| compound | space group | system | method | remark | result | lab value |
|---|---|---|---|---|---|---|
| BaSrAgBi(110) slab | F-43m | 8.6-Å-thick slab | GAM | doubtful: it includes the strain energy of another functional's geometry | specific surface energy 0.38 J m-2 | - |
| scheelite-type yttrium vanadate | - | scandium-for-vanadium substitution, 1 out of 4 | HSE06 hybrid DFT | - | calculated largest gap near EF 1.946 eV; calculated gap between the highest occupied and lowest unoccupied levels 1.744 eV; total spin magnetic moment of the cell 2 μB; maximum spin magnetic moment on a single atom 0.695 μB | undoped YVO4 (I41/amd): band gap 3.8 eV |